According to LDA, HfSSe [#15] has a hole effective mass (harmonic mean over directions) of 0.280 m_0.
At the r²SCAN level, Ca5S4Se [#12] shows a hole effective mass (harmonic mean over directions) of 0.563 m_0.
At the r²SCAN+D3(BJ) level, HfZrS2Se2 [Cm] shows a hole effective mass (harmonic mean over directions) of 0.332 m_0.
At the HSE06 level, Hf3ZrPt4Ga2Bi2 [C2] shows a hole effective mass (harmonic mean over directions) of 0.414 m_0 and a mixing energy relative to Zr2Pt2GaBi and Hf2Pt2GaBi in the I-42d structure of -0.385 meV per atom.
At the GGA-PBEsol level, Ca2SiGeO6 [#225] shows a hole effective mass (harmonic mean over directions) of 0.881 m_0, a G_H of 141.8 GPa, an E_Hill of 347.5 GPa, a maximum zone-centre phonon frequency ω_max of the modelled cell of 896.3 cm-1, a Poisson's ratio ν_H in the Hill approximation of 0.225 and a polycrystalline longitudinal elastic wave velocity v_l of 9.210 km s⁻¹.
At the SCAN+rVV10 level, PdPtF8 [#44] (remark: doubtful) shows a hole effective mass (harmonic mean over directions) of 3.123 m_0.
At the r²SCAN level, K2Ir2Te3Se [#8] shows a hole effective mass (harmonic mean over directions) of 1.075 m_0 and a mixing energy relative to KIrTe2 and KIrSe2 in the R-3m structure of 14.80 meV per atom.
According to PBEsol+D3, In2BP3 [#119] has a hole effective mass (harmonic mean over directions) of 0.163 m_0.
At the LAK level, Fr2SbAs2 [#12] shows a hole effective mass (harmonic mean over directions) of 0.596 m_0.
At the r²SCAN+D3(BJ) level, Zr2SnS2Se4 [#8] shows a hole effective mass (harmonic mean over directions) of 0.299 m_0.
At the rev-vdW-DF2 level, a sheet of epsilon-InSe [P-6m2] (1 layer) shows a hole effective mass (harmonic mean over directions) of 3.782 m_0.
According to r²SCAN, Y2ScAg3S6 [P31m] has a hole effective mass (harmonic mean over directions) of 0.873 m_0, a G_H of 17.97 GPa, an E_Hill of 49.54 GPa, a mixing energy relative to YAgS2 and ScAgS2 in the P3m1 structure of 7.112 meV per atom, a Poisson's ratio ν_H in the Hill approximation of 0.378 and a polycrystalline longitudinal elastic wave velocity v_l of 4.493 km s⁻¹.
According to r²SCAN+rVV10, a free-standing 2D crystal of Ta2Cr2O11 [#166] (1 layer thick) (remark: doubtful) has a hole effective mass (harmonic mean over directions) of 1.470 m_0.
At the rev-vdW-DF2 level, InAlS2Se [#36] shows a hole effective mass (harmonic mean over directions) of 0.795 m_0.
According to TASK, Ca4MnHgO6 [#12] (remark: doubtful) has a hole effective mass (harmonic mean over directions) of 3.017 m_0.
At the r²SCAN+D3(BJ) level, a free-standing 2D crystal of W2S3Te [#12] (N = 2 layers) shows a hole effective mass (harmonic mean over directions) of 0.735 m_0.
At the r²SCAN level, CsLiSeO4 [#216] (remark: doubtful) shows a hole effective mass (harmonic mean over directions) of 2.801 m_0.
At the r²SCAN level, Rb2Hg3Sn2S8 [#2] (remark: doubtful) shows a hole effective mass (harmonic mean over directions) of 1.395 m_0.
According to r²SCAN+D3(BJ), a sheet of Hf4S7Se [Cm] (1 layer) has a hole effective mass (harmonic mean over directions) of 0.258 m_0.
At the WC level, Al2CS [I-42d] (remark: doubtful) shows a hole effective mass (harmonic mean over directions) of 0.489 m_0.
At the PBEsol+D3 level, ZnSnS3 [R-3] shows a hole effective mass (harmonic mean over directions) of 0.534 m_0.
According to HSE06, InSO3H [#2] (remark: doubtful) has a hole effective mass (harmonic mean over directions) of 1.765 m_0.
According to r²SCAN+D3(BJ), a free-standing 2D crystal of ZrSn4S10 [#12] (1 layer thick) has a hole effective mass (harmonic mean over directions) of 0.387 m_0.
According to mBJ, Sr2CaPbSe4 [#10] has a hole effective mass (harmonic mean over directions) of 0.678 m_0.